Computed values

formula & space group & method & E$_{vac}$ − E$_F$ [eV] \\
\hline
cubic Zr$_3$Hg (111) & Pm$\bar{3}$n & DFT (r2SCAN) & 3.45 \\